DFT results

SevenNet-l3i5 (machine-learned potential) predicts that Zr2TiGa in P4/mmm (remark: without LO-TO splitting) has an ω_max(Γ) of 191 cm⁻¹.
rev-vdW-DF2 gives Ir3Si2 in C2/m a calculated band gap of 0.00 eV.
LDA predicts that FeCl4 in Cmmm has a total magnetic moment per atom of 0.00 μB/atom.
r2SCAN gives SnSc2GeO7 in Cm an effective mass of electrons of 0.52 m_0.
PBEsol gives SnCa3Sr3S8 in R-3m (under uniaxial strain of +3% in the [11-20] direction) (remark: doubtful) a mean electronic dielectric constant ε_∞ of 5.072 and a static refractive index n(0) averaged over directions of 2.252.
PBEsol gives ordered Ta0.5Nb0.5Mo in P4/mmm a bulk modulus of 240 GPa.
r²SCAN-L gives CdAs2 in P43212 a volume per atom of 27.9 A^3/atom.
mBEEF gives GaAl2InSb4 in I-4 a calculated band gap of 0.94 eV.
PBEsol predicts that Mo3Nb2N5 in P-6m2 (using the W2Mo3N5 cell parameters) has a ρ_ph(300 K) in the ab plane of 39.66 micro-ohm cm, a ρ_c (phonon-limited, 300 K) of 70.28 micro-ohm cm, a total EPC strength λ of 1.004 and a mean free path of electrons at 300 K of 2.973 nm.
PBEsol gives Al7As3Sb4 in R3m a polycrystalline shear wave velocity of 2.822 km/s and a θ_D from the mean sound velocity of 314.2 K.
r2SCAN predicts that CuPdV3 in I4mm has a formation energy per atom of -0.12 eV per atom.
r2SCAN gives L12 TiCo3 in Pm-3m (-2.4% biaxial strain in the (110) plane) (remark: doubtful) a theoretical density of 8.332 g/cc, an average nearest-neighbour interatomic distance of 2.475 angstrom, a d_min(Co–first shell) of 2.475 angstrom, a maximum distance from Co to its first-shell neighbors of 2.585 angstrom and an ε_zz (z normal to the (110) plane) of 1.928 %.
TM predicts that Ga2PdPtTi2 in P-6m2 has a volume per atom of 15.0 A^3/atom.
rMGGAC predicts that Z-phase CrTaN in P4/nmm ((001) in-plane biaxial strain of +1.5%, no out-of-plane cell relaxation) has an electronic DOS in a window of about ±0.2 eV centered on the Fermi energy of 0.371 states/eV per atom.
PBE0 predicts that AgYS2 in C2 (using the ScAgS2 cell parameters) has a calculated direct band gap of 3.184 eV.
PBEsol+SOC predicts that Ir9Fe2Cr in P-3m1 has an electronic DOS in a window of about ±0.4 eV centered on the Fermi energy of 1.099 states/eV per atom, a max. atomic spin moment m_s of 2.601 Bohr magnetons and a maximum absolute site-resolved orbital moment m_orb of 0.114 Bohr magnetons.